We ran r2SCAN on La3 Pt2 Sn4 (space group C2/m, No. 12) and found that its electrons per atom (filled shells, Sn 5s) is 1.4, its band centre from the Fermi level (filled shells, Sn 5s) is -7.65 eV, its electrons per atom (filled shells, Sn 5p) is 2.7 and its band centre from the Fermi level (filled shells, Sn 5p) is -2.68 eV. When Au2 Pt1 Zn8 (space group C2/m, No. 12) is calculated with r2SCAN, the electrons per atom (filled shells, Pt 5d) is 9.4, the band centre from the Fermi level (filled shells, Pt 5d) is -3.55 eV, the electrons per atom (filled shells, Au 5d) is 9.8, the band centre from the Fermi level (filled shells, Au 5d) is -5.23 eV, the electrons per atom (filled shells, Zn 3d) is 10 and the band centre from the Fermi level (filled shells, Zn 3d) is -7.67 eV. When Nb1 Ni1 Pt1 V1 (space group Pmmm, No. 47) is calculated with r2SCAN, the electrons per atom (filled shells, Nb 4d) is 4.4, the band centre from the Fermi level (filled shells, Nb 4d) is -2.67 eV, the electrons per atom (filled shells, V 3d) is 3.9, the band centre from the Fermi level (filled shells, V 3d) is -1.74 eV, the electrons per atom (filled shells, Ni 3d) is 8.8 and the band centre from the Fermi level (filled shells, Ni 3d) is -2.13 eV. When B1 La1 Pt4 (space group P6/mmm, No. 191) is calculated with r2SCAN, the electrons per atom (filled shells, La 5d) is 2.0, the band centre from the Fermi level (filled shells, La 5d) is -3.60 eV, the electrons per atom (filled shells, La 4f) is 0.2, the band centre from the Fermi level (filled shells, La 4f) is -2.63 eV, the electrons per atom (filled shells, Pt 5d) is 8.9 and the band centre from the Fermi level (filled shells, Pt 5d) is -3.66 eV. We ran r2SCAN+rVV10 on Pd1 Sb2 Sr6 (space group P-62m, No. 189) and found that its electrons per atom (filled shells, Pd 4d) is 9.7, its band centre from the Fermi level (filled shells, Pd 4d) is -2.66 eV, its electrons per atom (filled shells, Sb 5s) is 1.8, its band centre from the Fermi level (filled shells, Sb 5s) is -9.30 eV, its electrons per atom (filled shells, Sb 5p) is 5.0 and its band centre from the Fermi level (filled shells, Sb 5p) is -2.48 eV. We ran r2SCAN on Pt1 Sn2 Zr6 (space group P-62m, No. 189) and found that its electrons per atom (filled shells, Sn 5p) is 3.0 and its band centre from the Fermi level (filled shells, Sn 5p) is -2.59 eV. When Hg3Ta2(SO4)F10 (space group Fdd2) is calculated with r2SCAN+rVV10, the electrons per atom (filled shells, Hg 5d) is 9.9, the band centre from the valence band top (filled shells, Hg 5d) is -4.78 eV, the electrons per atom (filled shells, Ta 5d) is 2.1, the band centre from the valence band top (filled shells, Ta 5d) is -5.78 eV, the electrons per atom (filled shells, S 3p) is 1.2 and the band centre from the valence band top (filled shells, S 3p) is -7.56 eV. When LaPd2GeP (space group I4mm) is calculated with r2SCAN, the electrons per atom (filled shells, La 5d) is 2.1, the band centre from the Fermi level (filled shells, La 5d) is -2.83 eV, the electrons per atom (filled shells, La 4f) is 0.2, the band centre from the Fermi level (filled shells, La 4f) is -2.21 eV, the electrons per atom (filled shells, Pd 4d) is 9.3 and the band centre from the Fermi level (filled shells, Pd 4d) is -3.45 eV. We ran r2SCAN on FeNiGe (space group P63/mmc) and found that its electrons per atom (filled shells, Fe 3d) is 6.7, its band centre from the Fermi level (filled shells, Fe 3d) is -2.96 eV, its electrons per atom (filled shells, Ni 3d) is 8.9, its band centre from the Fermi level (filled shells, Ni 3d) is -2.39 eV, its electrons per atom (filled shells, Ge 4s) is 1.5 and its band centre from the Fermi level (filled shells, Ge 4s) is -10.02 eV. When Nb5B2Sb (space group I4/mcm) is calculated with r2SCAN, the electrons per atom (filled shells, Nb 4d) is 4.2, the band centre from the Fermi level (filled shells, Nb 4d) is -2.56 eV, the electrons per atom (filled shells, B 2p) is 2.5, the band centre from the Fermi level (filled shells, B 2p) is -3.33 eV, the electrons per atom (filled shells, Sb 5s) is 1.3 and the band centre from the Fermi level (filled shells, Sb 5s) is -11.12 eV. We ran r2SCAN on Ca2 Mg1 Se4 Y1 (space group P2/m, No. 10) and found that its electrons per atom (filled shells, Y 4d) is 2.1, its electrons per atom (filled shells, Se 4p) is 5.2 and its band centre from the Fermi level (filled shells, Se 4p) is -4.82 eV. We ran r2SCAN+rVV10 on lead sulfide (PbS) (space group I4/mmm, No. 139) and found that its electrons per atom (filled shells, Pb 6s) is 1.9, its band centre from the valence band top (filled shells, Pb 6s) is -7.18 eV, its electrons per atom (filled shells, Pb 6p) is 1.6, its electrons per atom (filled shells, S 3p) is 4.7 and its band centre from the valence band top (filled shells, S 3p) is -2.26 eV. When C1 Ge1 Sb1 Y4 (space group Cmcm, No. 63) is calculated with r2SCAN, the electrons per atom (filled shells, Y 4d) is 1.9, the electrons per atom (filled shells, Ge 4s) is 1.4, the band centre from the Fermi level (filled shells, Ge 4s) is -8.44 eV, the electrons per atom (filled shells, Ge 4p) is 3.4, the band centre from the Fermi level (filled shells, Ge 4p) is -2.16 eV and the electrons per atom (filled shells, C 2p) is 3.3. When Ni21In2P6 (space group Fm-3m) is calculated with r2SCAN, the electrons per atom (filled shells, Ni 3d) is 8.9, the band centre from the Fermi level (filled shells, Ni 3d) is -2.15 eV, the electrons per atom (filled shells, In 5s) is 1.3, the band centre from the Fermi level (filled shells, In 5s) is -6.85 eV, the electrons per atom (filled shells, In 5p) is 2.6 and the band centre from the Fermi level (filled shells, In 5p) is -3.76 eV. When Al7Te10 (space group R32) is calculated with r2SCAN+rVV10, the electrons per atom (filled shells, Al 3p) is 1.8, the electrons per atom (filled shells, Te 5s) is 1.7, the band centre from the valence band top (filled shells, Te 5s) is -11.04 eV, the electrons per atom (filled shells, Te 5p) is 4.4 and the band centre from the valence band top (filled shells, Te 5p) is -2.59 eV. When In1 Mn1 S7 Y3 (space group P63, No. 173) is calculated with r2SCAN, the electrons per atom (filled shells, S 3p) is 4.8 and the band centre from the valence band top (filled shells, S 3p) is -2.66 eV.